Computed values

With one-shot HSE06 on r2SCAN+rVV10 orbitals and geometries, we obtain for an isolated slab with 4 metal-atom layers built from bulk P21/c Hf<sub>0.5</sub>Zr<sub>0.5</sub>O<sub>2</sub> in the (001) orientation (Hf and Zr planes interleaved one by one, at the film's relaxed in-plane lattice constants, as-cut reference areas, both faces bare) (remark: not checked against measurements; the film left that phase as it relaxed, and what it became depends on the search; the k-mesh can miss a band edge) a two-surface average ionization energy (IE) of 9.21 eV, an electron affinity referenced to the mean vacuum level of the two surfaces of 3.02 eV and a theoretical band-gap energy (counting any surface states) of 6.20 eV. Calculations on a free-standing (100) film of 6 cation layers cut from polar orthorhombic (Pca21) HfO2 (polar axis c, with 1 × (O replaced by NH) on each face per 25 Å² cell) with one-shot HSE06 on r2SCAN+rVV10 orbitals and geometries (remark: not checked against measurements; sensitive to the arrangement of H; the k-mesh can miss a band edge) yield a two-surface average ionization energy (IE) of 6.37 eV, an electron affinity referenced to the mean vacuum level of the two surfaces of 1.94 eV and a theoretical band-gap energy (counting any surface states) of 4.43 eV. With one-shot HSE06 on r2SCAN+rVV10 orbitals and geometries, we obtain for an unsupported (111) nanosheet comprising 5 cationic layers of orthorhombic Pca21-ZrO<sub>2</sub> (polar axis along c, 2 H<sub>2</sub>O adsorbed on each surface and 1 H⁺ transferred from the positive to the negative surface per 46 Å² cell) (remark: this method missed its lab check; sensitive to the arrangement of H; the k-mesh can miss a band edge) an IP (bulk VBM, P⁺ surface) of 6.85 eV and an IE from the bulk valence band edge (P⁻ face) of 7.32 eV.